DFT results

SCAN+rVV10 predicts that a (11-20) film of Ta2VC2 (about 9 Å thick (on the ordered crystal's own axes), with Hf for the outermost Ta) has an electron work function of 3.18 eV.
BLYP predicts that the (110) surface of ScFeIrRh [F-43m] (8.7 Å film) has an electron work function of 3.47 eV.
mBEEF predicts that HfNb2N(100) surface [P4/nmm, #129] (6.5 Å film) has an electron work function of 3.59 eV.
DFT-r2SCAN predicts that a slab model of the (110) surface of Sc3BC3 (about 12 Å thick (on the ordered crystal's own axes)) has an electron work function of 3.75 eV.
r2SCAN+SOC gives La2O(110) surface [P4/mmm, #123] (10.2 Å film) an electron work function of 2.48 eV.
DFT-r2SCAN gives a slab model of the (11-20) surface of BaSrCu2Si2 (about 8 Å thick, with Ca for the outermost Ba) an electron work function of 3.59 eV.
DFT-HSE06 gives SrIrNiSb2(100) surface [P4/nmm, #129] (9.1 Å film) an electron work function of 4.07 eV.
DFT (LDA) gives the (100) surface of Mn3Co2 [C2/m] (8.2 Å film) (remark: doubtful) an electron work function of 4.49 eV.
DFT-HSE06 predicts that MnIr3(111) surface [Pm-3m, #221] (6.5 Å film) has an electron work function of 5.04 eV.
DFT-HSE06 gives V10Mn(001) surface [C2/m, #12] (14.6 Å film) an electron work function of 3.93 eV.
DFT-PBEsol predicts that Np2Pt2In(100) surface [P4/mbm, #127] (11.4 Å film) has an electron work function of 3.30 eV.
DFT-HSE06 gives the (110) surface of Ag2Cu7 [I4/mmm] (7.7 Å film) an electron work function of 4.33 eV.
r2SCAN+D3(BJ)-ATM gives Mg4Pt2Ga3(110) surface [C2/m, #12] (8.1 Å film) an electron work function of 3.74 eV.
DFT-PBEsol gives PdTeSe(010) surface [P21/m, #11] (9.8 Å film) an electron work function of 4.81 eV.
SOGGA gives B2 VRu(110) surface [Pm-3m, #221] (8.4 Å film) an electron work function of 4.67 eV.
DFT-PBEsol predicts that the (010) surface of MgNiSi [Pnma] (5.9 Å film) has an electron work function of 4.28 eV.
DFT-HSE06 predicts that a free-standing 2D crystal of NbSe5 (remark: doubtful) has an electron work function of 4.24 eV.
DFT-HSE06 predicts that BaIrGa2(10-10) surface [P63/mmc, #194] (7.4 Å film) has an electron work function of 3.45 eV.
DFT-PBEsol predicts that MgNi4As2(001) surface [P42/mnm, #136] (9.1 Å film) has an electron work function of 4.67 eV.
HISS gives Rh2PtIn(100) surface [I4/mmm, #139] (4.0 Å film) an electron work function of 4.90 eV.
MS-B86bl predicts that CuAl3(11-20) surface [R-3m, #166] (4.2 Å film) has an electron work function of 4.28 eV.
DFT-PBEsol gives Ba2ZnAl2(010) surface [Immm, #71] (13.7 Å film) an electron work function of 3.14 eV.
MGGAC predicts that Ru5Rh(100) surface [C2/m, #12] (12.3 Å film) has an electron work function of 5.13 eV.
r2SCAN+SOC gives the (110) surface of Sc2Cu2Sn [Cmmm] (15.8 Å film) an electron work function of 3.32 eV.
rVV10 gives a free-standing 2D crystal of TaWSe4 [Pmma, #51] (1 layer) an electron work function of 5.42 eV.
HSEsol predicts that the (101) surface of V3Cr2Ru [P4/mmm] (8.3 Å film) has an electron work function of 3.90 eV.
MS-B86bl predicts that HfPdAs(10-10) surface [P-62m, #189] (23.0 Å film) has an electron work function of 3.73 eV.
DFT-HSE06 predicts that YScIr(001) surface [Pnma, #62] (17.1 Å film) has an electron work function of 2.96 eV.
r2SCAN+SOC predicts that LaHfAu2Ga2(11-20) surface [P-6m2, #187] (6.7 Å film) has an electron work function of 4.03 eV.
DFT-r2SCAN predicts that SrZnGa(11-20) surface [P63/mmc, #194] (9.1 Å film) has an electron work function of 3.38 eV.
DFT-HSE06 predicts that the (11-20) surface of BaRhCu2 [R3m] (4.3 Å film) has an electron work function of 3.20 eV.
DFT-r2SCAN predicts that Ca3Pd2Au(010) surface [Cmmm, #65] (22.2 Å film) has an electron work function of 2.77 eV.